Simulation summary

Calculations on Ta4W5 (space group I4/mmm) with EAM (force field) (remark: without LO-TO splitting) yield a highest optical phonon frequency at Γ of 189 1/cm.
With HSE06, we obtain for In substituting for Ga in Ti2Ru3Ga (space group P-3m1) (1 in 6) a near-Fermi-level density of states (DOS, window half-width ≈ 0.4 eV) of 0.400 states/eV per atom.
With rVV10, we obtain for a Br dopant on a S site (BrS) (site 2 of 3) in Sn2GeS3Se3 (space group P3m1) (1 in every 12 substituted) a calculated gap between the highest occupied and lowest unoccupied levels of 0.000 eV.
Calculations on Ba2CuAu3P8 (space group C2) with r2SCAN-L (remark: doubtful: it includes the strain energy of another functional's geometry) yield a mixing energy relative to BaAu2P4 and BaCu2P4 in the Fddd structure of 1.171 meV/atom.
With HSE03, we obtain for a Mn dopant on a Ti site (MnTi) (15-fold site) in Ti5Sn3 (space group P63/mcm) (1 in every 20 substituted) a near-Fermi-level density of states (DOS, window half-width ≈ 0.4 eV) of 0.568 states/eV per atom, a spin polarisation near the Fermi level of 1.95 %, a net spin magnetisation per cell of 4.591 Bohr magnetons and a maximum local spin moment of 4.365 Bohr magnetons.
With optB88-vdW, we obtain for ordered GaSe0.25S0.75 (space group P-6m2) a calculated maximum bandgap in the neighbourhood of the Fermi energy of 1.299 eV and a calculated gap between the highest occupied and lowest unoccupied levels of 1.299 eV.
With PET-OMat-S (machine-learned potential), we obtain for Y3MnAl3Ge2 (space group P-62m) (remark: not the ground state; without LO-TO splitting) a highest optical phonon frequency at Γ of 274 1/cm.
With optPBE-vdW, we obtain for a Ge dopant on a Ga site (GeGa) in Y5Cu4Ga (space group P4/mmm) (1 in every 4 substituted) a near-Fermi-level density of states (DOS, window half-width ≈ 0.4 eV) of 0.762 states/eV per atom.
With r2SCAN, we obtain for a Cd dopant on a Ga site (CdGa) in AgZn2GaSe4 (space group Pm) (1 in every 4 substituted) a substitutional energy of 0.12 eV.
With PBEsol, we obtain for the (100) Pd5Zn2Si surface (space group Pbam) (d_slab = 5.4 Å) an E_vac − EF of 4.48 eV.
With HSE06, we obtain for a Cd dopant on a Mg site (CdMg) in MgLaNi2As2 (space group C2/m) (1 in every 4 substituted) (remark: doubtful: it includes the strain energy of another functional's geometry) a substitutional energy of 1.46 eV.
With r2SCAN+rVV10, we obtain for the (001) MgMnF4 surface (space group C2/c) (d_slab = 7.3 Å) a net magnetic moment μ of 0.83 Bohr magnetons per atom.
With r2SCAN, we obtain for a neutral Ga vacancy (9-fold site) in Rh2Ga5 (space group P-1) (28-atom cell) a mean outward NN displacement Δr around the defect of -0.114 Å and a greatest distance moved by any host atom of 0.343 Å.
Calculations on PtSi4P4 (space group P1) with SevenNet-l3i5 (machine-learned potential) yield a Voigt–Reuss–Hill shear modulus of 41.78 GPa, a Hill Young's modulus EH of 110.3 GPa and a Hill-averaged Poisson ratio of 0.321.
Calculations on Co2Pd3Si10 (space group Immm) with r2SCAN yield a D_calc of 5.524 g/cm³, a nearest-neighbor distance averaged over all atoms of 2.346 Å, a cell length a of 3.885 Å, a lattice constant b of 5.613 Å, a c of 19.79 Å and an average nearest-neighbor distance around Pd (CN = 8) of 2.476 Å.
Calculations on Sr3NbTi2O9 (space group P-3m1) with GAM yield a near-Fermi-level density of states (DOS, window half-width ≈ 0.4 eV) of 0.220 states/eV per atom.